{"compound": "α-cristobalite SiO2(101) surface with 4.9 single silanol groups per nm²", "system": "band of the rock of CH3 bonded to N (mixed with the N-C stretch of CH3 bonded to N; antisymmetric deformation of CH3 bonded to N; the highest in wavenumber of 3 such; one mode per cell) at the reacting site after the step O-Hf(C5H5)(NMe2)2* → O-HfH(C5H5)(NMe2)* + MeN=CH2 (earlier: HfCp(NMe2)3 binds at O-H and loses NMe2 as HNMe2), cell area 1.6 nm²", "method": "DFT (PBEsol)", "remark": "such values missed their lab check in r2SCAN+rVV10; the product may have lower forms", "wave number (harmonic) [cm⁻¹]": 1251}
{"compound": "reaction Ti(N(CH3)2)3(Cp)* → Ti(N(CH3)2)2(Cp)* + N(CH3)2* on Si-terminated C54-TiSi2(111) precovered with 4.4 I per nm²", "system": "surface cell area 1.82 nm²", "method": "harmonic transition-state theory on RPBE//rev-vdW-DF2", "remark": "the layer rearranges into a higher form than its reference, and a lower one may exist; may be too fast, as any rise to the separated fragments isn't counted; the reactant is unbound in this method, so this means little", "lg(k_fwd/s⁻¹) at 200 °C": -9.4, "lg(k_fwd/s⁻¹) at 300 °C": -5.7, "lg(k_fwd/s⁻¹) at 400 °C": -3.2}
{"compound": "F/AlN(0001) at θ = 0.75 F per surface Al", "system": "surface F atom (bonded to Al; accepting an H bond from N; 0.1 Å below the adsorbate-free surface's top heavy atom; F-Al 1.68 Å) beside intact adsorbed NH3, surface concentration Γ = 1.00 nm⁻²", "method": "r2SCAN ΔSCF on r2SCAN+rVV10 geometries", "remark": "its lab check passed, but had no case like this; the slab has an unscreened polarization field; the slab's own field lowers the top's lines by roughly 0.55 eV against the substrate's; a bond of the surface opens", "F 1s core-level binding energy (CLBE, from the surface's pre-adsorption vacuum level, aligned to one measured peak) [eV]": 690.99}
{"compound": "amorphous Ga-Zn oxide (Ga:Zn = 5:1)", "system": "Ga atom (bonded to 5 O at 1.85 to 1.99 Å), defect-free, quenched sample 7", "method": "HSE06 on r2SCAN geometries", "remark": "such values missed their lab check; a learned potential made the glass", "⁷¹Ga quadrupole coupling constant (C_Q) [MHz]": 10.4}
{"compound": "Si-Ge bond breaking by H2O, with assistance from NH3, in the water-solvated SiH(GeH3)2-GeH3 cluster model of SiGe", "system": "1 M etchant, +3 explicit H2O, direct reaction, no adduct formed", "method": "ωB97M-V/C-PCM//B3LYP-D4", "remark": "this method missed its lab check; the change with temperature is unreliable; ωB97M-V's barriers for Ge and SiGe are far above those from measured etch rates", "decadic logarithm of the Eyring–Polanyi rate per bond in s⁻¹ at 80 °C with etchant at 1 mol dm⁻³": -1.3}
{"compound": "H/Si(001)-(2×1), H-covered everywhere but the reaction site", "system": "reaction H2S(g) → SH* + H* (dissociative adsorption) at neighbouring atoms of two dimers in one row (bare Si and bare Si), 2.36 nm² surface cell", "method": "r2SCAN+rVV10", "d_S-Si (new bond, final state) [angstrom]": 2.16, "d_H-Si (new bond, final state) [angstrom]": 1.49}
{"compound": "clean MgO(100)", "system": "one impact of a neutral 25 eV Ar atom, incident along the normal, on a line that passes 1.09 Å from O at the top and 1.11 Å from Mg at the top, slab at 0 K", "method": "r2SCAN molecular dynamics", "remark": "not checked against measurements; one trajectory, not a mean", "number of slab bonds that remain broken": 0.00}
{"compound": "a-InGaZnO (In:Ga:Zn = 1:1:4)", "system": "O atom (bonded to 4 Zn at 1.95 to 2.05 Å), pristine structure from quench run 6", "method": "DFT (r2SCAN)", "remark": "such values missed their lab check; a learned potential made the glass", "¹⁷O NMR quadrupolar coupling parameter C_Q [MHz]": 2.22, "quadrupole asymmetry parameter η": 0.81}
{"compound": "hydroxylated monoclinic ZrO2(-111), with 4.5 bridging OH per nm²", "system": "surface O atom (bonded to H and 2 Zr, and to Hf of the adsorbate; 0.2 Å below the adsorbate-free surface's top heavy atom) beside the adsorbed product of the step O-H* + O-HfCl3* → (O)2HfCl2* + HCl (earlier: HfCl4 binds at O-H and loses Cl as HCl), coverage 0.75 per nm²", "method": "HSE06 ΔSCF on r2SCAN+rVV10 geometries", "remark": "its lab check passed, but had no case like this; the product may have lower forms", "O 1s core-level binding energy (CLBE, from the surface's pre-adsorption vacuum level, aligned to one measured peak) [eV]": 536.09, "ΔBE(O 1s) vs. the substrate peak [eV]": 1.46}
{"compound": "reaction SiH3CH3* → SiH2CH3* + H* on Ni-terminated δ-Ni2Si(100) (axes b < a < c) precovered with 2.9 PF3 per nm²", "system": "surface cell area 1.05 nm²", "method": "r2SCAN+rVV10//rev-vdW-DF2", "remark": "the same calculation in rev-vdW-DF2 missed its lab check on clean surfaces' barriers; it may split as it lands; the layer rearranges into a higher form than its reference, and a lower one may exist", "Ea from the adsorbed reactant [eV]": 0.26}
{"compound": "Al3Ru2", "space_group": "I4/mmm", "system": "interstitial He, alternative low-energy configuration, He coordinated to 1 Al and 1 Ru, 1.14 Å from the closest Al site of the defect-free lattice", "method": "DFT (r2SCAN)", "q_Bader(He) [e]": -0.20, "Bader atomic volume of helium [Å3]": 4.5}
{"compound": "OH⁻ attack on a WO2(OH)-OWO2OH cluster representing WO3 with W–O bond rupture in aqueous medium", "system": "hydrolysis reaction, 3 additional explicit waters, etchant concentration 1 mol/L", "method": "LC-ωPBE-D3(BJ)/SMD//B3LYP-D4", "remark": "this method missed its lab check; the vibrations don't confirm a saddle; the metal has fewer neighbors than in many solids, so may react far more easily than its film; the metal may hold too few waters; ωB97M-V's barriers on metals are below measured ones; forms with a further bridge, which can be much lower, were left out", "Gibbs free energy of activation ΔG‡ at 25 °C for the greatest climb from the reactants or any previously reached minimum [kJ/mol]": 37.1, "decadic logarithm of the Eyring–Polanyi rate per bond in s⁻¹ at 25 °C with etchant at 1 mol dm⁻³": 6.3}
{"compound": "aqueous conversion of [Co(C5H7NO4)(H2O)3] (octahedral, quartet, ligand bound by 1 amine N and 2 carboxyl O) to [Co(C5H7NO4)(H2O)4] (octahedral, quartet, ligand bound by 1 amine N and 1 carboxyl O)", "system": "balanced by liquid water; ligand, in any protonation state: L-glutamate", "method": "r2SCAN-D4/SMD//B3LYP-D4 with no outer waters", "remark": "not checked against measurements", "ΔG⦵ at 25 °C [kJ/mol]": 24.3}
{"compound": "iridium acetylacetonate Ir(acac)3 on iridium (111) precovered with aluminum at 11.2 atoms/nm²", "system": "1.61 nm² cell, acac: acetylacetonate", "method": "rev-vdW-DF2", "remark": "the surface itself rearranges; the layer rearranges into a higher form than its reference, and a lower one may exist; the search may have missed a lower arrangement of the layer", "shortest C-Al distance (adsorbate C, surface Al) [angstrom]": 2.04, "shortest O-Al distance (adsorbate O, surface Al) [angstrom]": 1.78, "r_max(C–O), adsorbate-internal bonds [angstrom]": 1.50}
{"compound": "ZrO2:Sc,H (antipolar Pbca, Sc = 6.25% of cations, H = 3.12% of anions)", "system": "zero pressure, one Zr30Sc2O62H2 SQS", "method": "DFT (LDA)", "remark": "not checked against measurements", "pseudocubic short-axis length [angstrom]": 4.982, "intermediate axis length of the pseudocubic unit cell [angstrom]": 5.032, "longest pseudocubic lattice constant [angstrom]": 5.200}
{"compound": "clean Cu2O(111) surface", "system": "O atom (bonded to H and C; donating an H bond to O) of intact adsorbed hexafluoroacetylacetone (enol), surface concentration Γ = 0.81 nm⁻²", "method": "r2SCAN on r2SCAN+rVV10 geometries", "remark": "another termination may be more stable; the surface is metastable, as it has a lower form; includes a rearrangement of the slab; at best metastable, as a reacted form is lower", "ground-state q_Bader(O) [e]": -1.24, "Bader charge of O with the core hole (hole charge included) [e]": -0.75, "screening electrons gained by the adsorbate with the core hole (Bader count, which overstates charge transfer)": 0.29}
{"compound": "fluorinated monoclinic HfO2(-111), with 18.3 F per nm²", "system": "one impact of a neutral 5 eV F atom, incident along the normal, aimed at a point 0.1 Å from the highest Hf atom, on a line that passes 0.54 Å from F 1.8 Å above the top and 0.10 Å from Hf at the top, slab at 0 K, at the moment of the greatest force on the projectile", "method": "RPBE on r2SCAN geometries", "remark": "not checked against measurements; one trajectory, not a mean", "potential energy U, with U = 0 for the slab at rest and the projectile infinitely far away [eV]": 2.46}
{"compound": "EtOH adsorbed on bare TaC(100)", "system": "coverage 0.78 per nm², intact", "method": "r2SCAN+rVV10", "net QTAIM charge of the adsorbate [e]": 0.00, "work function change upon adsorption [eV]": -0.63}
{"compound": "the reaction dmap* + CH3CH2OH* → Hdmap* + CH3CH2O* on Ni(111)", "system": "Hdmap: 1-dimethylamino-2-propanol, dmap: 1-dimethylamino-2-propoxide", "method": "optB88-vdW//rev-vdW-DF2", "remark": "the same calculation in rev-vdW-DF2 missed its lab check; the saddle has no imaginary mode on a rigid slab", "ETS − EIS, with the reactants adsorbed separately as the initial state [eV]": 0.39}
{"compound": "monoclinic gallia", "system": "complex of substitutional Li on the Ga site and substitutional N on the O site, charge +1, spin 1, on the Ga site with 4 O at a mean 1.84 Å and the O site with 3 Ga at a mean 1.91 Å, about C1 symmetry", "method": "hybrid DFT (HSE06)", "combined contribution of all gallium atoms to the net spin magnetisation [electrons]": 0.07, "combined contribution of all lithium atoms to the net spin magnetisation [electrons]": 0.01, "combined contribution of all nitrogen atoms to the net spin magnetisation [electrons]": 1.40, "combined contribution of all oxygen atoms to the net spin magnetisation [electrons]": 0.52}
{"compound": "the gas-phase protolysis Hf(CH3O)3F + HF → Hf(CH3O)2F2 + CH3OH", "method": "ωB97M-V//ωB97X-D3(BJ)", "remark": "this method missed its lab check on transition metals' reaction enthalpies", "H(products) − H(reactants) at 298 K [kJ/mol]": -43.7, "Gibbs free energy of reaction at 100 °C and 1 bar [kJ/mol]": -50.9, "Gibbs free energy of reaction at 200 °C and 1 bar [kJ/mol]": -53.8, "Gibbs free energy of reaction at 300 °C and 1 bar [kJ/mol]": -56.7, "Gibbs free energy of reaction at 400 °C and 1 bar [kJ/mol]": -59.7}
{"compound": "bond-breaking step RuO4* → RuO3* + oxygen adatom on ruthenium (0001) with a preadsorbed CH3 density of 5.9 nm⁻²", "system": "surface cell area 1.02 nm²", "method": "optB88-vdW//rev-vdW-DF2", "remark": "the same calculation in rev-vdW-DF2 missed its lab check on clean surfaces' barriers; the clean surface's value is doubtful", "change in transition-state energy from the clean surface, with both energies relative to the gas [eV]": 0.59}
{"compound": "gaseous SbI", "system": "name: antimony monoiodide", "method": "binary-encounter-Bethe (BEB) theory on G0W0 levels//ωB97X-D3(BJ)", "remark": "not checked against measurements", "total electron impact ionisation cross-section at 10 eV [Å²]": 0.583, "total electron impact ionisation cross-section at 12 eV [Å²]": 2.05, "total electron impact ionisation cross-section at 15 eV [Å²]": 4.34, "total electron impact ionisation cross-section at 20 eV [Å²]": 7.12, "total electron impact ionisation cross-section at 30 eV [Å²]": 10.0, "total electron impact ionisation cross-section at 50 eV [Å²]": 11.1}
{"compound": "exchange reaction ScBr3(g) + SiCl4(g) → ScBr2Cl(g) + SiBrCl3(g)", "method": "CCSD(T)//ωB97X-D3(BJ)", "remark": "not checked against measurements; its basis overbinds saddles with such heavy atoms, so the barrier is probably too low", "ΔH‡ (298 K, singlet path, vs. separated reactants) [kJ/mol]": 42.1}
{"compound": "amorphous oxide of Ga and Zn in the atomic ratio 1:1", "system": "O atom (bonded to 2 Ga and 1 Zn; 3.28 Å from the defect) (the higher in coupling of 2 such) at an O vacancy (charge +2; the missing O was bonded to 2 Ga and 1 Zn; nearest metals Ga at 2.0 Å, Ga at 2.4 Å, Zn at 2.7 Å, Ga at 3.5 Å and Ga at 3.7 Å)", "method": "LAK on r2SCAN geometries", "remark": "such values missed their lab check; a learned potential made the glass", "¹⁷O NMR quadrupolar coupling parameter C_Q [MHz]": 4.81}
{"compound": "amorphous oxide of In and Zn in the atomic ratio 1:1", "system": "O atom (neighbours Zn at 1.95 Å (which has 4 O), Zn at 1.96 Å (4 O), In at 2.10 Å (3 O), In at 2.51 Å (5 O); 2.86 Å from the defect) at an O vacancy (charge 0; the missing O was bonded to 1 In and 2 Zn; nearest metals In at 1.2 Å, Zn at 1.8 Å, Zn at 1.8 Å, In at 3.4 Å and Zn at 3.5 Å), convolved with a 1 eV broadening function, energies calibrated on the observed peak of ZnO", "method": "r2SCAN with half a core hole", "remark": "such values missed their lab check; a learned potential made the glass", "O K-edge absorption onset at a cross section of 0.25 Mb [eV]": 531.38, "centroid energy of the O K-edge absorption spectrum between 528 and 548 eV [eV]": 538.45, "energy of the 1st of 5 peaks in the oxygen K-edge X-ray absorption spectrum [eV]": 532.6, "O K-edge absorption peak energy (2nd of 5 peaks) [eV]": 534.2, "hν at O K-edge XAS peak 3 of 5 [eV]": 536.9, "E_peak (O K-edge XAS, peak 4 of 5) [eV]": 543.3}
{"compound": "Se interstitial impurity inside a free-standing trigonal-prismatic (2H) WSe2 monolayer", "method": "dielectric-dependent range-separated hybrid r2SCAN", "remark": "the same atoms are lower as another defect; such values missed their lab check", "(0/-1) level's depth below the conduction band minimum [eV]": 0.50}
{"compound": "reaction SiH3CH3* → SiH2CH3* + H* on Si-terminated Mo3Si(110) precovered with 3.0 CO per nm²", "system": "surface cell area 1.35 nm²", "method": "rev-vdW-DF2", "remark": "this method missed its lab check on clean surfaces' barriers", "Ea from the adsorbed reactant [eV]": 0.17, "activation barrier for the back reaction starting from separately adsorbed products [eV]": 0.26, "saddle-point energy with respect to the gaseous reactant [eV]": -1.23, "change in transition-state energy from the clean surface, with both energies relative to the gas [eV]": -0.11}
{"compound": "reaction 5 TiCpCl3(g) + 63/2 SiH2I2(g) → Ti5Si3(s) + 5 CpH(g) + 21 SiHI3(g) + 15/2 SiCl2(g) + 37/2 H2(g)", "method": "ωB97M-V with measured sublimation enthalpies and rev-vdW-DF2's formation energy of the solid", "remark": "this method missed its lab check", "ΔHr at 298 K [eV]": 12.20}
{"compound": "Si DB with Si_2O backbonding near the HfO2/Si(001) interface", "system": "0.6 Å into the Si from interface 2, the lower (001) face of Si against HfO2, total charge 0, reaction: Si• + H2O → Si-OH + H", "method": "hybrid DFT (HSE06)", "remark": "one path at one site in one model; the released atom ends up bonded, not free; an end point may not be fully relaxed; the path dips below its start; not checked against measurements", "EFS − EIS [eV]": -0.46}
{"compound": "the reaction SiH2Cl2* → SiH2Cl* + Cl* on Si-terminated CoSi2(111) precovered with 3.4 (EtCp) per nm²", "system": "1.49 nm² cell", "method": "RPBE//rev-vdW-DF2", "remark": "the layer has a lower arrangement that the search missed; only an estimate, as no saddle converged", "saddle-point energy with respect to the gaseous reactant [eV]": 2.86}
{"compound": "Si on Ga's site with added H near the interface of pseudomorphic Al0.25Ga0.75N on GaN(0001)", "system": "3.6 Å inside GaN from interface 1, Al0.25Ga0.75N/GaN on the (0001) Ga face", "method": "DFT (r2SCAN)", "remark": "one site in one model; the passivant doesn't stay bonded at the defect; the same calculation in HSE06 missed its lab check", "+2/0 trap level above the GaN valence band edge [eV]": 1.78}